## rhombohedral KTlBr2 [R-3m]
r2SCAN+rVV10 results
atomic volume: 35.6 Å³ per atom

## Sn5As2Te8 [P-3m1]
r2SCAN+rVV10 results
crystallographic density Dx: 6.46 g/cc
decomposition energy (negative if stable): 31 meV/atom
atomization energy per atom: 3.06 eV/atom
density of states at the Fermi energy: 0.06 per eV per atom

## tetragonal RbCaBrCl2 [P4mm]
r2SCAN+rVV10 results
atomic volume: 32.3 Å³ per atom

## tetragonal LaPO4 [I4_1/a]
DFT-HSE06 results
computed band gap: 6.88 eV
experiment: LaPO4 (P21/c): band gap = 8.7 eV